Task: estimate the r2SCAN+rVV10 with HSE06 band edges result for the zirconium silicate (101)–rhodium (111) interface.
Answer: n-SBH 3.50 eV